Calculated properties

When ZnBePb2Se4 [No. 47] is calculated with MACE-MPA-0 (machine-learned potential) (remark: without LO-TO splitting), the top zone-centre optical mode is 209 cm^-1. We ran HSE06+D3(BJ) on C12H18Cd2Cl4N6Te2 [P-1] (remark: without LO-TO splitting) and found that its top zone-centre optical mode is 3502 cm^-1. We ran PBEsol+D3(BJ) on CsAuBr2 [P4/nmm] (remark: without LO-TO splitting) and found that its top zone-centre optical mode is 184 cm^-1. When Ti2N2O [No. 164] is calculated with HSE06 (remark: without LO-TO splitting), the top zone-centre optical mode is 693 cm^-1. When Sn2Rh [No. 62] is calculated with MACE-MPA-0 (machine-learned potential) (remark: without LO-TO splitting), the top zone-centre optical mode is 175 cm^-1. We ran EAM (force field) on CoAu5 [P4/mmm] (remark: without LO-TO splitting) and found that its top zone-centre optical mode is 202 cm^-1. When In5GaSe8 [I-4] is calculated with MACE-MPA-0 (machine-learned potential) (remark: without LO-TO splitting), the top zone-centre optical mode is 216 cm^-1. When GeIn2S4 [No. 119] is calculated with PET-OMAD-S (machine-learned potential) (remark: without LO-TO splitting), the top zone-centre optical mode is 308 cm^-1. We ran rVV10 on C10H10Au2Cl2N2Se2 [No. 2] (remark: without LO-TO splitting) and found that its top zone-centre optical mode is 3376 cm^-1. We ran PBEsol on HfNiC2 [P4/nmm] (remark: without LO-TO splitting) and found that its top zone-centre optical mode is 1238 cm^-1. When HgCu2SiSe4 [No. 121] is calculated with WC (remark: without LO-TO splitting), the top zone-centre optical mode is 400 cm^-1. When Au4Pd3Ti2 [No. 12] is calculated with PBEsol (remark: without LO-TO splitting), the top zone-centre optical mode is 227 cm^-1.